Computed values

1. Fe15Ni (Pm-3m), Co on the Fe site (site 4 of 4), 1 out of 30: OFR2 (remark: doubtful: it includes the strain energy of another functional's geometry) substitutional energy -0.3 eV
2. rhombohedral BaTiO3, H on the O site, 1 out of 21: r²SCAN substitutional energy 4.4 eV
3. fischesserite (Ag3AuSe2), Bi on the Se site, 1 out of 8: PET-OMAD-S (machine-learned potential) substitutional energy 0.9 eV
4. Ti2InS (R-3m), Zr on the Ti site, 1 out of 14: r2SCAN+SOC (remark: doubtful: it includes the strain energy of another functional's geometry) substitutional energy -0.2 eV
5. Ta4W3 (R-3m), Sc on the Ta site (next to 5 Ta and 3 W), 1 out of 16: PET-OMat-S (machine-learned potential) substitutional energy 1.0 eV
6. BiIO4 (Pca2_1), H on the O site (site 2 of 4), 1 out of 16: r2SCAN+D3(BJ) substitutional energy 3.3 eV
7. Co7Ge3Si (P3m1), Fe substituting for Co (next to 6 Co, 2 Ge and 3 Si), 1 in 21: GGA-PBEsol substitutional energy 0.3 eV
8. MgV2O4 (I4_1/amd), Bi on the vanadium site, 1 out of 8: HSE substitutional energy 6.2 eV